Simulation summary

LaLuSc₂O₆ [No. 44], substitutional magnesium impurity at the scandium site, 1 out of 6
functional: PET-OMat-S (machine-learned potential)
ΔE_sub: 3.91 eV

chalcopyrite AgInSe₂, substitutional molybdenum impurity at the indium site, 1 out of 8
functional: HSE06
calculated width of the largest electronic gap close to E_F: 0.221 eV
net spin magnetization integrated over the cell: 1.001 μB
largest local spin magnetic moment μ_spin: 0.836 μB
lab value: undoped AgInSe2 (chalcopyrite, I-42d): band gap = 1.24 eV (direct)

NbRh2Al3, (110) film, about 8 Å thick (on the ordered crystal's own axes), with Ag for the outermost Al
functional: r2SCAN
density of states within about 0.2 eV of the Fermi energy: 0.634 states/eV per atom

RuS, neutral sulfur vacancy in a sheet, 36-atom cell, Ru-rich growth conditions
functional: WC
remark: doubtful: it includes the strain energy of another functional's geometry
E_form: 4.12 eV

Li₂S (11-20) surface [No. 194], slab thickness = 5.8 Å
functional: r2SCAN
E_vac − E_VBM: 5.24 eV

SrCuMnSe3 [P21/m], (010) surface, 7.8 Å film
functional: PBEsol
vacuum work function: 4.06 eV

Ta₃Se₄ (11-20) surface [No. 176], slab thickness = 10.0 Å
functional: BLYP
remark: doubtful: it includes the strain energy of another functional's geometry
surface energy σ: 1.28 J/m^2

CrZrCN [R3m]
functional: SCAN
remark: not the ground state
density of states within about 0.4 eV of the Fermi energy: 0.231 states/eV per atom
spin polarization ratio near the Fermi energy: 51.84 %
largest local spin magnetic moment μ_spin: 2.731 μB